Computed values

formula; case; functional; remark; result
the aqueous half-reaction [MoOF5]²⁻ + H⁺ + e⁻ ⇌ [MoF5(OH)]²⁻; -; LC-ωPBE-D3(BJ)/SMD//B3LYP-D4 with no outer waters; "the same calculation in ωB97M-V/SMD missed its lab check; the method's mean absolute error on like measurements is 0.44 V"; E⁰ vs. standard hydrogen electrode -0.15 V
alpha-BeO; -; r²SCAN; -; "on-site IFC of Be (softest axis) 15.8 eV/Å²; intermediate principal value of the onsite force-constant tensor Φ_ii of the beryllium atom 16.9 eV/Å²; maximum principal value of the onsite force-constant tensor Φ_ii of the beryllium atom 16.9 eV/Å²"
H₃PO₄-promoted Si–N hydrolysis of the silicon nitride model cluster Si(OH)₃-NH₂ in water; 3 further explicit waters, etchant at 1 mol/L, associative path; ωB97M-V/SMD//B3LYP-D4; "this method missed its lab check; in ωB97M-V/SMD it lies below a neighboring minimum, so is no barrier from that side"; ΔG of TS2 vs. separated reactants (H transfer, 25 °C) -5.4 kJ mol⁻¹
α-cristobalite SiO₂(101) surface with 4.9 single silanol groups per nm²; "band of the Si-O stretch of OH bonded to Si (mixed with the motion of the slab's own bonds; bend of OH bonded to Si; one mode per cell) at the reacting site before the step O-HfCl3* + H2S → O-HfCl2(SH)* + HCl (earlier: HfCl4 binds at O-H and loses Cl as HCl), 1.6 nm² cell"; rev-vdW-DF2; -; avg. bond length (stretching bonds) 1.633 Å